First-principles data

Hg2AuSbF6 [#148] (wavelength: 633, thickness: 10) was studied in r²SCAN, for the best-conducting or the mean polarisation, where its lowest plasmon energy for the most conductive or the average polarisation equals 3.27 eV. Within r²SCAN, for the best-conducting or the mean polarisation, NaW2O6 [#123] is found to have a lowest plasmon energy for the most conductive or the average polarisation of 2.03 eV. Within r²SCAN, for the best-conducting or the mean polarisation, ScPt2Al [P63/mmc] (remark: above a zero of ε1 at 2.22 eV that is too damped to count) is found to have a lowest plasmon energy for the most conductive or the average polarisation of 12.83 eV. Sc4Zr4Pt7Cu [#215] was studied in r²SCAN, for the best-conducting or the mean polarisation (remark: above a zero of ε1 at 2.60 eV that is too damped to count), where its lowest plasmon energy for the most conductive or the average polarisation equals 12.83 eV.